Compound & Space group & Case & Theory & Remark & V/N [A^3/atom] \\
\hline
SrAg2Y & Fm-3m, #225 & - & r2SCAN & - & 26.1 \\
MgHg2Be2ZnS6 & Cm, #8 & - & PBEsol & - & 19.6 \\
PbH2CdO2Cl2 & P3m1 & - & HSE06 & - & 17.0 \\
SiTe & Cmc2_1, #36 & - & optB88-vdW & - & 29.6 \\
Cd2Hg2ZnS5 & Cm, #8 & - & vdW-DF2 & - & 27.2 \\
Ga3C & R-3m & - & PBEsol & - & 14.1 \\
LaCu2GaGe & I4mm, #107 & - & r2SCAN & - & 18.2 \\
V2Pt & Fmmm & - & HISS & - & 13.6 \\
Hf4IrAu & P4/mmm, #123 & under uniaxial strain of +2% in the [001] direction & LDA & - & 18.7 \\
Ge2Sn2S3Se & R3m & - & r2SCAN & doubtful: it relaxed to a cell whose proportions differ from the given one's by over 8% & 24.2 \\
Ni5SiP & P4/mmm, #123 & - & HSE06 & - & 10.8 \\
CdSbO2I & P21/m & - & AM05 & - & 20.6 \\